DFT results

Task: estimate the DFT-PBE result for an orthorhombic palladium diselenide(100) slab (6.3 Å thin film).
Answer: DOS within ~0.2 eV of E_F 0.250 states/eV per atom

Task: estimate the DFT-r2SCAN result for Pd8PI (space group P-4).
Answer: DOS within ~0.4 eV of E_F 0.485 states/eV per atom